r²SCAN run on Mn4TaW (space group F-43m) finished: V_zz(Ta) = -0.30 ×10²¹ V/m², EFG asymmetry (Ta) = 0.00, abs(C_Q) for Ta = 22.8 MHz, highest ν_NQR(Ta) = 4.89 MHz, V_zz(W) = 4.05 ×10²¹ V/m², EFG asymmetry (W) = 0.00
r²SCAN+rVV10 run on C8H12N2O3 (space group P-1) finished: splitting of the top two valence bands = 0.26 eV
r²SCAN run on Au4Ba2Ga3Si (space group P-4m2) finished: average volume per atom = 22.5 A^3/atom
r²SCAN run on LaNiAl9 (space group P63/mmc) finished: heat of formation = -0.32 eV/atom
r²SCAN run on Al3CaGe2La2Pt (space group Amm2) finished: elastic constant C44 = 30.3 GPa, elastic constant C55 = 78.9 GPa, elastic constant C66 = 70.9 GPa
r²SCAN+rVV10 run on Au2CuKS2 (space group C2/m) finished: average QTAIM charge of K = 0.85 e, average QTAIM charge of Cu = 0.43 e, average QTAIM charge of Au = -0.04 e, average QTAIM charge of S = -0.60 e
r²SCAN run on RhPt (space group Pmmn) finished: mean Bader atomic volume of rhodium = 13.6 Å³, mean Bader atomic volume of platinum = 15.5 Å³
r²SCAN run on Ag6CaMg5 (space group Immm) finished: DOS at the Fermi level = 0.29 per eV per atom
r²SCAN run on La5Pt2 (space group C2/c) finished: μ_0M_s = 0.026 T, spin polarization at the Fermi level = 10 %
r²SCAN run on Chevrel-phase Mo6NdS8 finished: color coordinate L* = 72, a* = -1, yellowness (b*) = 2, C* value in CIELAB color space = 3
r²SCAN run on orthorhombic cobalt diantimonide finished: ω_p = 3.07 eV, RMS Fermi velocity = 5.02 ×10⁵ m/s, interconnect figure of merit ρλ = 26.7 ×10⁻¹⁶ Ω m², lowest free-carrier plasma energy = 2.07 eV, Drude plasma energy (maximum over directions) = 4.37 eV, ρ × λ (best axis) = 13.4 ×10⁻¹⁶ Ω m²
r²SCAN run on PtY2 (space group Pnma) (remark: metallic, and in good metals electrons carry most of the heat) finished: B/G ratio = 3.05, longitudinal wave velocity = 3.60 km/s, shear sound velocity = 1.72 km/s, mean sound velocity v_m = 1.93 km/s, θ_Debye = 196 K, κ_min = 0.46 W/m-K